compound; case; method; remark; reaction energy (from the separated reactants to the adsorbed products) [eV]; reaction energy (from the separated reactants to the separated products) [eV]
amorphous SiO2 with 4.1 OH per 100 Å² of surface; "reaction [C2H3O2]* + Ru(dmbd)(CO)3 → [C2H3O2]Ru(dmbd)(CO)2* + CO (Ru(dmbd)(CO)3 = tricarbonyl(2,3-dimethylbutadiene)ruthenium) at a full inhibitor layer of acetic acid (bound by AcOH + OH* → C2H3O2* + H2O; 3.4 per nm²), less one molecule per cell,, supercell area of 1.45 nm²"; rev-vdW-DF2//r2SCAN+rVV10; "not checked against measurements; one patch of a glass that a learned potential made; the slab has a lower form"; 0.71; 0.88